Computed values

CaGaO(BO3) (#37) was studied in DFT (r2SCAN), where its bulk modulus K equals 88 GPa.